Crystal  Symmetry  System  Functional  Remark  Formation enthalpy [eV per atom]
rhombohedral TiMoRuCo3  #160  -  mBEEF  doubtful: it includes the strain energy of another functional's geometry  0.00
Pb2Hg3Se2Te3  C2/m  -  PBEsol  -  -0.19
KBaSb  P-62m  -  r²SCAN  -  -0.96
orthorhombic MnFeSn  #62  -  BEEF-vdW  doubtful: it includes the strain energy of another functional's geometry  0.12
LaAuS2  Pc  -  HSE06  doubtful  -1.53
monoclinic Ni3CoSn3  #8  -  optPBE-vdW  doubtful: it includes the strain energy of another functional's geometry  0.01
orthorhombic Sc4Sb3Se  #25  -  r²SCAN  -  -1.29
cubic CuNb  #221  -  PBEsol  -  0.19
triclinic KAlSeS  #2  P-1 order with 43% unlike pairs  PBEsol  -  -1.19
tetragonal Pb4SSe2Te  #121  -  r²SCAN  doubtful  -0.39
rhombohedral La2NiZrO6  #148  -  HSE06  not the ground state  -3.14
hexagonal MgSc2GeO6  #187  -  SevenNet-0 (machine-learned potential)  -  -2.73
triclinic Ca2LaRuO6  #2  -  LDA  doubtful: it includes the strain energy of another functional's geometry  -2.71
tetragonal YInOSe2  #129  -  TM  doubtful: it includes the strain energy of another functional's geometry  -1.87
rhombohedral BaPbBr  #166  -  vdW-DF-cx  -  -1.55
rhombohedral Rb2KCu3P2  #166  -  vdW-DF3-opt2  -  -0.31
Al5PAs3Sb  C2  C2 order with 50% unlike pairs  MACE-MPA-0 (machine-learned potential)  -  -0.42
Mg4Au3Pb  R-3m  -  r²SCAN  -  -0.44
tetragonal ScIrRh2  #123  -  MACE-MPA-0 (machine-learned potential)  -  -0.60
triclinic Cu4AlGa3Te8  #1  -  PBEsol  -  -0.17
orthorhombic ZnHg3STe3  #25  -  PET-OMAD-S (machine-learned potential)  -  -0.21
C14H12N2Se4  P-1  -  HSE06+D3(BJ)  doubtful: it includes the strain energy of another functional's geometry  0.09
cubic CrS2 (chromium disulfide)  #205  -  rev-vdW-DF2  -  -0.67
BaCuPTe4  I-4  -  r²SCAN  -  -0.52
rhombohedral Ti3CrN4  #166  -  rMS-RPBEl  doubtful: it includes the strain energy of another functional's geometry  -1.30
tetragonal InSnTe2  #123  -  HSE06  doubtful: it includes the strain energy of another functional's geometry  -0.30
trigonal SnGeSi10  #156  -  r²SCAN  -  0.07
monoclinic Sr4Ni3PtIn4  #6  -  optPBE-vdW  doubtful: it includes the strain energy of another functional's geometry  -0.42
VNi3  P63/mmc  -  r²SCAN  -  -0.20
TiRhCoGa  I-4m2  -  PET-OMat-S (machine-learned potential)  -  -0.66
NbW2B6  R-3m  -  HSE06  doubtful: it includes the strain energy of another functional's geometry  -0.32
monoclinic Ti3Pd2Ni2P4  #6  -  r²SCAN  -  -0.97